## tetragonal Ta$_9$O$_{21}$(PO$_4$) in No. 82
DFT-HSE06 results
ε$_∞$: 4.16
refraction index: 2.04
n$_{max}$ − n$_{min}$: 0.040
normal-incidence reflectivity from ε$_∞$: 0.117
electronic polarisability: 57.2 Å³ per formula unit

## La3AgSnSe7 in P63
r²SCAN and r²SCAN+rVV10 results
ε$_∞$: 8.12
ionic dielectric constant: 8.50
refraction index: 2.85
n$_{max}$ − n$_{min}$: 0.001
normal-incidence reflectivity from ε$_∞$: 0.231
electronic polarisability: 53.5 Å³ per formula unit

## tetragonal ScGeSbO$_6$ in No. 102
DFT-r2SCAN results
ε$_∞$: 4.20
ionic dielectric constant: 9.87
refraction index: 2.05
n$_{max}$ − n$_{min}$: 0.107
normal-incidence reflectivity from ε$_∞$: 0.118
electronic polarisability: 12.1 Å³ per formula unit

## rhombohedral ZrNb(PO$_4$)$_3$ in No. 161
DFT-HSE06 results
ε$_∞$: 2.96
refraction index: 1.72
n$_{max}$ − n$_{min}$: 0.032
normal-incidence reflectivity from ε$_∞$: 0.070
electronic polarisability: 23.8 Å³ per formula unit